Calculated properties

Compound & Symmetry & System & Method & Remark & Result \\
\hline
HfZrO4 & Pc & F on O's site next to Sc on Hf's site, polar orthorhombic phase, Hf and Zr in alternate (001) planes, charge -2, on the O site with 2 Zr at 2.04 to 2.16 Å and 1 Hf at 2.13 Å, atom: Zr with 6 O at 2.10 to 2.24 Å and 1 F at 2.20 Å, 2.2 Å from the defect & HSE06 ΔSCF on r2SCAN geometries & such values missed their lab check, which had only other elements & Zr 3d core-level shift relative to the perfect crystal -2.24 eV \\
adsorbate-free Ag(111) & - & surface Ag atom (bonded to H and 9 Ag; level with the adsorbate-free surface's top heavy atom; one of 4 alike) beside the adsorbed product of the step H2 → H* + H* (H2 dissociates at a bond to H), adsorbed at an areal density of 0.87/nm² & r2SCAN+rVV10 & the product may have lower forms & bond distance R(Ag–H) 1.91 angstrom; shortest Ag–Ag bond 2.87 angstrom; Ag-Ag bond length (max) 2.93 angstrom \\
SiHCl$_{3}$* → SiHCl$_{2}$* + Cl* on Br-precovered, Si-terminated NbSi$_{2}$(10-12) (6.5 Br/nm²) & - & 1.53 nm² surface supercell & harmonic transition-state theory on RPBE//rev-vdW-DF2 & the surface itself rearranges; the layer rearranges into a higher form than its reference, and a lower one may exist & log10(k$_{rev}$/s⁻¹) at 300 °C, per site at unit coverages -3.6; log10 γ (reaction probability per gas-phase collision with the surface, no blocking by the layer, 300 °C) -39.0 \\
acid hydrolysis of the Ge-Ge bond of Ge(GeH$_{3}$)$_{3}$-GeH$_{3}$ with H$_{3}$O⁺ in aqueous solution (germanium cluster model) & - & cluster + 3 explicit waters, 1 mol dm⁻³ etchant, competing non-lowest path, dissociative & PBE0-D3(BJ)/SMD//B3LYP-D4 & this method missed its lab check; rough, as a constrained structure stands in for a saddle; ωB97M-V's barriers for Ge and SiGe are far above those from measured etch rates & overall free-energy barrier ΔG‡ (25 °C, largest climb from the reactants or any earlier minimum) 187.9 kJ mol⁻¹ \\
Si dangling bond (backed by two O and one Si) with As in place of the Si near the interface of SiO2 on Si0.75Ge0.25(110) strained to Si & - & distance from interface 1 into the amorphous SiO$_{2}$: 1.4 Å & HISS & one site in one model; shallow levels aren't counted & equilibrium defect charge state across the full band gap of Si$_{0.75}$Ge$_{0.25}$ 0.00 e \\
adsorbate-free ZnO(10-10) (wurtzite) & - & recoil ejection of Zn from the surface, PKA: Zn, 3 Zn-O bonds to the surface, depth 0.34 Å below the highest atom, recoil energy 9.671 eV at polar angle 25° from the outward normal, random unblocked azimuth, 1.34 nm² cell, 0 K, single MD trajectory & r2SCAN molecular dynamics & - & vertical rise Δz of Zn at 141.49 fs 3.53 angstrom; vertical rise Δz of Zn at 180.09 fs 4.01 angstrom \\
GaSb & F-43m & recoiling Sb atom, bonded to 4 Ga, 144-atom cell at 0 K, kicked along [0.32 -0.48 1], 26° from pointing at a bonded neighbour, on a line that passes 1.2 Å from the Ga atom 2.4 Å ahead & r2SCAN molecular dynamics & not checked against measurements; from the kinematics of one head-on collision with a free atom & minimum xenon ion kinetic energy to reach the recoil threshold for any stable defect 11.4 eV; minimum incident electron energy to transfer the threshold displacement energy (any surviving defect) 442 keV \\
α-gallium sesquioxide & - & interstitial Mn & r2SCAN with HSE06 band edges & a lower state may be missing; less sure for a partly filled d or f shell; an unsure finite-size correction; the host's gap may be too narrow & (3+/4+) charge transition level above the VBM 2.00 eV; (3+/4+) charge transition level below the CBM 2.64 eV; (2+/3+) charge transition level above the VBM 2.96 eV; (2+/3+) charge transition level below the CBM 1.67 eV \\
gaseous Si(OH)(OtBu)3 & - & name: tris(tert-butoxy)(hydroxy)silane & G0W0@ωB97X-D3(BJ)//ωB97X-D3(BJ) & - & negative of the energy of occupied level 1 relative to vacuum, counted from the highest, degenerate levels grouped 10.2 eV; negative of the energy of occupied level 2 relative to vacuum, counted from the highest, degenerate levels grouped 10.7 eV; negative of the energy of occupied level 3 relative to vacuum, counted from the highest, degenerate levels grouped 10.9 eV; negative of the energy of occupied level 4 relative to vacuum, counted from the highest, degenerate levels grouped 11.2 eV; negative of the energy of occupied level 5 relative to vacuum, counted from the highest, degenerate levels grouped 12.1 eV; negative of the energy of occupied level 6 relative to vacuum, counted from the highest, degenerate levels grouped 12.4 eV \\
a shorted capacitor of polar (Pca21) Hf0.5Zr0.5O2 (111) between Ru(0001) electrodes & - & 6 cation planes thick, ordered alloy, hcp Ru strained to fit the film, abrupt single-domain model, polarization counted from cubic fluorite, with Sc in place of all the outermost cations and 1/2 O removed for each outermost cation at its top interface, at the top electrode & PBEsol on r2SCAN+rVV10 geometries & the same calculation in r2SCAN+rVV10 missed its lab check; includes any change in the interface's bonding & change in electron Schottky barrier height on polarization reversal (P away from minus toward the electrode) 0.04 eV \\
non-crystalline In–Ga–Zn oxide with [In]:[Ga]:[Zn] = 1:3:2 & - & O atom (bonded to 1 In and 2 Ga; 2.81 Å from the defect) at interstitial H (charge +1; as a hydroxyl; nearest metals Ga at 2.4 Å, In at 2.5 Å, In at 2.5 Å, Zn at 2.7 Å and Ga at 2.9 Å) & LAK on r2SCAN geometries & such values missed their lab check; a learned potential made the glass & ¹⁷O quadrupolar coupling constant C_Q 3.03 MHz \\
the aqueous cleavage of the Si-O bond of Si(OH)3-OSi(OH)2F (a cluster model of SiO2) by HF & - & 3 further explicit waters, etchant at 1 mol/L, associative path & ωB97M-V/SMD//B3LYP-D4 & this method missed its lab check & contribution of the gas-phase electronic energy to Δ‡G at T = 25 °C 15.6 kJ mol⁻¹; solvation contribution to the Gibbs free energy of activation (implicit solvent, 25 °C) -41.4 kJ mol⁻¹; contribution of the zero-point energy change to the free energy of activation at 25 °C 13.7 kJ mol⁻¹; thermal correction to ΔH‡ at 25 °C (ZPE not included) -5.1 kJ mol⁻¹; -TΔS term in the Gibbs free energy barrier at 25 °C 63.8 kJ mol⁻¹ \\
O vacancy complexed with added hydrogen near the interface of a SiO$_{2}$ film with its Si(001) substrate & - & distance from interface 1 into the amorphous SiO$_{2}$: 0.5 Å & HISS & one site in one model; not checked against measurements & passivation reaction energy referenced to molecular H$_{2}$ (E$_{F}$ at Si mid-gap, negative = exothermic) 0.67 eV \\
cubic yttrium sesquioxide & Ia-3, No. 206 & Al–Ge complex (Al$_{\mathrm{Y}}$–Ge$_{\mathrm{Y}}$), charge -1, on the Y site with 6 O at 2.25 to 2.33 Å and the Y site with 6 O at 2.28 Å, atom: Al with 4 O at 1.80 to 1.89 Å, part of the defect & r2SCAN ΔSCF & such values missed their lab check, which had only other elements & Al 2p core-level shift with respect to Al_Y in the 0 charge state -0.63 eV; initial-state contribution to the Al 2p core-level shift relative to substitutional Al on the Y site in charge state 0 -0.65 eV; final-state contribution to the Al 2p core-level shift relative to Al on the Y site in charge state 0 0.02 eV \\
amorphous ternary oxide containing indium and gallium in a mole ratio of 1 to 1 & - & O atom (bonded to 1 In and 2 Ga; 2.65 Å from the defect) at interstitial H (charge -1; as H on metal; nearest metals Ga at 1.5 Å, Ga at 1.7 Å, Ga at 2.9 Å, In at 3.0 Å and In at 3.3 Å) & r2SCAN & not checked against measurements; a learned potential made the glass; usually not the lowest form at this charge; without the cell's charged background, about 0.2 eV higher per unit of positive charge; with the core hole its sign may differ & initial-state contribution to the O 1s binding energy shift from the average over O atoms in the defect-free film -0.26 eV; initial-state O 1s core-level binding energy shift relative to the same atom in the defect-free structure -0.34 eV \\
pristine monoclinic HfO$_{2}$(-111) & - & O atom (in ClOS; bonded to S, and to Hf of the surface) of reacted SOCl2 (split into ClOS (on Hf and O) and Cl (on Hf)), adsorbed at an areal density of 0.76/nm² & r2SCAN ΔSCF on r2SCAN+rVV10 geometries & not checked against measurements; other products may be lower & ΔBE(O 1s) vs. O bonded to S in SOCl$_{2}$(g) -1.31 eV; O 1s binding-energy shift excluding final-state relaxation, relative to O bound to S in gaseous SOCl$_{2}$ 0.27 eV; electronic relaxation part of the oxygen 1s XPS shift, referenced to O attached to S in SOCl$_{2}$ vapour -1.58 eV \\
GeSe$_{2}$ (amorphous) & - & reaction Se-Se + HBr → Se-Br + H-Se of one molecule with one Se-Se bond, at one 2.36 Å bond picked as typical, with the attacked Se bonded to 1 Ge and 1 Se, and the leaving Se to 1 Se and 1 Ge at an angle of 101° to the bond & r2SCAN+rVV10 & this method missed its lab check on reaction energies; a learned potential made the glass & product-state energy with the free molecule plus empty glass as the zero of energy (negative = more stable) 0.32 eV \\
non-crystalline In–Ga–Zn oxide with [In]:[Ga]:[Zn] = 1:1:4 & - & O atom (of those within 4 Å) whose 1s level changes most at interstitial H (charge -1) & r2SCAN ΔSCF & not checked against measurements; a learned potential made the glass; without the cell's charged background, about 0.2 eV higher per unit of positive charge; some sites include a lasting rearrangement of the glass; most sites probably have a lower form & site-averaged oxygen 1s core-electron binding energy shift (ΔCEBE) for the 5 sites bonded to 1 indium and 3 zinc atoms, relative to the oxygen mean in the defect-free film -0.50 eV \\
low-k organosilicate glass (SiCOH) with a 1:3 CH3:Si ratio (Si$_{30}$C$_{10}$O$_{55}$H$_{30}$ supercell) & - & reaction Si-O + CH3OH → Si-OCH3 + H-O of one molecule with one Si-O bond, product state for one representative 1.64 Å bond, attacked Si coordinated to 3 O and 1 C, leaving O coordinated to 2 Si at 132° to that bond & r2SCAN+rVV10 & the glass is a bond-switching model & interatomic distance from the attacked Si center to the leaving-group O 3.31 angstrom; r(Si_attacked–O_molecule) 1.64 angstrom; internuclear distance r from the transferred H to the O of the attacking molecule 1.70 angstrom; internuclear distance r from the migrating H to the leaving-group O 0.98 angstrom \\
Ni(CH$_{2}$CHCH$_{2}$)$_{2}$* → Ni(CH$_{2}$CHCH$_{2}$)* + CH$_{2}$CHCH$_{2}$* step on a mixed Ni/Si-terminated NiSi(111) slab carrying 5.2 co-adsorbed CH$_{3}$ per nm² & - & 1.16 nm² surface supercell & rev-vdW-DF2 & this method missed its lab check on clean surfaces' barriers; the saddle has no imaginary mode on a rigid slab; the surface itself rearranges; the layer rearranges into a higher form than its reference, and a lower one may exist; getting through the layer probably has a higher barrier; the saddle is mainly another motion than the bond's breaking; it binds differently on the clean surface & transition-state energy relative to that on the clean surface, both referenced to the gas phase 2.54 eV \\
gaseous MgCp(SiMe3) & - & name: (cyclopentadienyl)(trimethylsilyl)magnesium & G0W0@ωB97X-D3(BJ)//ωB97X-D3(BJ) & not checked against measurements & negative of the energy of occupied level 14 relative to vacuum, counted from the highest, degenerate levels grouped 27.0 eV \\
4H-carborundum & P6$_{3}$mc, No. 186 & Be at the C position, 4H polytype, charge +3, spin 1/2, on the quasi-cubic site of C, about C1 symmetry, nucleus: C with 4 Si at 1.85 to 1.89 Å, 1.85 Å from the atom with the most spin & PBEsol on HSE06 geometries & - & carbon-13 contact hyperfine coupling 15.4 MHz; b(¹³C) (where A∥ = a + 2b) 3.71 MHz; integrated spin magnetization in the atom's Voronoi volume 0.040 electrons \\
Pt cluster of 6 atoms on β-Si$_{3}$N$_{4}$(10-10) carrying 4.5 NH$_{2}$/nm² and 4.5 NH/nm² & - & - & r2SCAN+rVV10 & this method missed its lab check; reactions weren't searched for, so a lower one may exist & energy of a surface-bond-breaking form relative to the ground-state intact form -0.24 eV \\
elementary step COH* → CO* + H* on the Al/Cu-terminated θ-CuAl$_{2}$(101) surface & - & - & rev-vdW-DF2 & not checked against measurements & energy of reaction with all species adsorbed separately -0.71 eV \\